Computed values

When Al4PAsSb2 in Cm (+1.5% uniaxial strain along [001]) is calculated with MACE-MPA-0 (machine-learned potential), the mean atomic volume is 25.6 A^3/atom.